When a thin (110)-oriented layer of HfPtNiIn (approximately 9 Å thick, with Sn on the outermost In sites) is calculated with rMS-RPBEl, the electronic DOS in a window of about ±0.2 eV centered on the Fermi energy is 0.645 states/eV per atom.